Calculated properties

Task: estimate the DFT (LDA) result for rhombohedral GeSi2N4 in R3m.
Answer: a 5.551 Å, c-axis lattice parameter 13.67 Å, mass density 5.048 g/cc, average nearest-neighbor distance ⟨d_NN⟩ 1.836 Å, smallest first-neighbour distance of germanium 1.841 Å and maximum first-shell Ge–neighbour separation r_max 1.959 Å

Task: estimate the EAM (force field) result for awaruite (FeNi3) (+1.5% uniaxial strain along [111], other dimensions held).
Answer: strain energy 4.059 meV per atom and stress along the uniaxial loading direction (positive for tension) 7.933 GPa

Q: What does DFT-PBE give for Ge2HfZrO6 in P4/mmm?
A: The calculated direct gap E_g,dir is 1.422 eV.

Q: What does DFT-PBEsol give for tetragonal CePd2Ga2 in P4/nmm (+0.75% biaxial strain in the (110) plane)?
A: The out-of-plane strain ε_⊥ for the (110) orientation is -1.317 %.

Q: What does DFT-PBEsol give for monoclinic TaNbV2O10 in Pm (-1.2% biaxial strain in the (100) plane)?
A: The cell volume per atom is 12.8 Å³/atom.

Q: What does PBE+U give for monoclinic Na4MnFe3O8 in P2/m?
A: The formation energy is -1.85 eV atom⁻¹.

Q: What does DFT-PBEsol give for rhombohedral Zr5C2O3 in R-3m?
A: The mass density is 7.192 g/cc, the average nearest-neighbor distance ⟨d_NN⟩ is 2.269 Å, the a is 3.283 Å, the c-axis lattice parameter is 39.19 Å and the ⟨d_NN⟩ (O site, 6-fold coordination) is 2.307 Å.

Measurements on unstrained LaAlO3 (perovskite, R-3c) find a band gap of 5.6 eV.
Task: estimate the DFT-PBE result for rhombohedral lanthanum aluminium oxide in R-3c (+0.8% biaxial strain in the (0001) plane).
Answer: calculated direct gap E_g,dir 4.076 eV

Task: estimate the DFT-PBE result for Nd2CoO4 in I4/mmm.
Answer: magnetic moment 1.13 μB per atom

Q: What does PET-MAD-S 1.6 (machine-learned potential) give for trigonal InGa3As2Sb2 in P3m1 (+1.6% biaxial strain in the (0001) plane)?
A: The cell volume per atom is 28.0 Å³/atom.

Task: estimate the DFT-PBE result for orthorhombic ZrP2S6 in Fdd2 (-2.4% biaxial strain in the (100) plane).
Answer: directional harmonic mean hole mass ⟨1/m_h*⟩⁻¹ 1.536 m_e

Q: What does DFT-PBE give for monoclinic MgZn4O5 in Cm (-2.4% biaxial strain in the (100) plane)?
A: The strain energy is 8.476 meV per atom and the mean in-plane stress σ_∥ (positive = tensile) is -4.441 GPa.

Q: What does SevenNet-0 (machine-learned potential) give for tetragonal Ba2RuTaO6 in P4/mmm (+1.2% biaxial strain in the (001) plane)?
A: The cell volume per atom is 14.1 Å³/atom.

Q: What does PBEsol+D3 give for InSbSe3 in R3m?
A: The m_e* is 0.24 m_e.

Q: What does DFT-PBEsol give for monoclinic In2YAl3N6 in Cm (-1% biaxial strain in the (001) plane)?
A: The maximum first-shell Y–neighbour separation r_max is 2.217 Å and the out-of-plane strain ε_⊥ for the (001) orientation is 0.929 %.

Q: What does WC give for a 2D sheet of VWSe4 (on the lattice of MoWSe4)?
A: The density of states N(E) averaged over approximately E_F ± 0.2 eV is 0.618 states/eV per atom and the largest single-site spin moment (m_max) is 0.356 μ_B.

Task: estimate the RPBE+D3 result for monoclinic SnSiO4 in P21 (at 6 GPa).
Answer: calculated bandgap energy 2.22 eV

Q: What does DFT (r2SCAN) give for a 2D sheet of HfSn3S8?
A: The calculated direct gap E_g,dir is 1.314 eV.

Task: estimate the DFT-PBEsol result for In5Ga3 in Pmmm (+4.5% shear strain between [001] and [010]).
Answer: average nearest-neighbor distance ⟨d_NN⟩ 3.061 Å, smallest first-neighbour distance of gallium 3.031 Å and maximum first-shell Ga–neighbour separation r_max 3.462 Å

Q: What does PBE+D4 give for trigonal InGaNSb in P3m1 (on the lattice of InAlNSb)?
A: The density of states N(E) averaged over approximately E_F ± 0.2 eV is 0.206 states/eV per atom.

Q: What does WC give for tetragonal Ca2ZrHfO6 in P4mm (remark: doubtful: it includes the strain energy of another functional's geometry)?
A: The energy difference ΔE with respect to the P4/mmm phase is -56.74 meV per atom.

Task: estimate the DFT-PBE result for orthorhombic RuCoCuAl3 in Amm2 (-2.4% uniaxial strain along [100]).
Answer: magnetic moment 0.05 μB per atom

Q: What does DFT-PBE give for tetragonal Mo4FeCoB4 in P4/m?
A: The density of states N(E) averaged over approximately E_F ± 0.2 eV is 0.567 states/eV per atom, the spin polarization near E_F is -18.35 % and the largest single-site spin moment (m_max) is 1.818 μ_B.

Task: estimate the PBE+U result for Pb2NiF6 in Cmce.
Answer: formation energy -2.51 eV atom⁻¹